compound  space group  system  theory  remark  result
As1 In3 P2  P-3m1, trigonal  uniaxial strain ε = -0.5% along [0001]  r2SCAN meta-GGA  -  lattice constant a 3.926 Å; lattice constant c 9.633 Å; density 6.216 g/cm³; mean distance to the nearest neighbour 2.757 Å; shortest distance from P to its first shell of neighbours 2.735 Å; longest distance from P to its first shell of neighbours 2.763 Å
Bi1 K3 O9 Ta2  P-3m1, trigonal  -  SCAN  -  calculated smallest direct gap 2.231 eV
Pt5Au  P-62m  -  DFT-LDA  doubtful: it includes the strain energy of another functional's geometry  energy of formation 0.12 eV/atom
Ta3CN2  Amm2  -  LAK  -  density of states within about 0.2 eV of the Fermi level 0.205 states/eV per atom
Al1 I6 In1 Na4  C2/m, monoclinic  -  DD-r2SCANH  -  calculated band gap 3.33 eV
Ga2 Mg2 O5  R3m, rhombohedral  -  vdW-DF-cx  doubtful  hole mass (harmonic mean over directions) 1.600 m_e
Au1 Ca2 Sr1  P4mm, tetragonal  -  DFT (PBEsol)  without LO-TO splitting  top optical phonon 176 cm-1
As2 Cs1 Rb1 Zn2  P-3m1, trigonal  -  SevenNet-l3i5 (machine-learned potential)  -  elastic constant C44 8.94 GPa; Poisson's ratio (Hill average) 0.231; longitudinal speed of sound in a polycrystal 3.083 km/s; transverse speed of sound in a polycrystal 1.825 km/s; elastic Debye temperature 191.5 K
Al2 Ga2 N5 Sc1  R3m, rhombohedral  -  vdW-DF-cx  -  calculated smallest direct gap 2.670 eV
α-MoCl3  C2/m  -  rev-vdW-DF2  -  net moment 0.00 μB/atom
S2 Se3 Sn3 Ti1  P3m1, trigonal  -  rVV10  -  density of states within about 0.2 eV of the Fermi level 0.461 states/eV per atom; shear modulus (Hill average) 12.04 GPa; Young's modulus (Hill average) 31.96 GPa; elastic constant C11 72.01 GPa; elastic constant C12 35.05 GPa; elastic constant C13 15.36 GPa
Au1 In1 Zr1  P6₃mc, hexagonal  -  rSCAN  -  density of states within about 0.2 eV of the Fermi level 0.267 states/eV per atom
Ag2 Ge1 Hg1 Te4  I-42m, tetragonal  ε_biax = +1.5% in the (100) plane  DFT (PBEsol)  -  energy relative to the unstrained cell 1.829 meV/atom; mean in-plane stress, positive in tension 0.619 GPa
Mg2ScPd3  P4/mmm  -  r2SCAN meta-GGA  -  density of states within about 0.2 eV of the Fermi level 0.434 states/eV per atom; Drude plasma energy (mean over directions) 6.388 eV; Drude plasma energy (in the basal plane) 6.142 eV; Drude plasma energy (along c) 6.853 eV; resistivity times mean free path, ρλ (mean over directions) 9.689 10⁻¹⁶ Ω m²; resistivity times mean free path, ρλ (in the basal plane) 10.79 10⁻¹⁶ Ω m²
Al1 Ba1 Mg1 Zn1  F-43m, cubic  under 1.5 GPa pressure  MS-B86bl  -  density of states within about 0.2 eV of the Fermi level 0.457 states/eV per atom; mean Fermi velocity 6.962 10⁵ m/s
Ni1 Si4 Ti1 Zr2  Pm, monoclinic  -  HSE06 hybrid DFT  -  density of states within about 0.2 eV of the Fermi level 0.372 states/eV per atom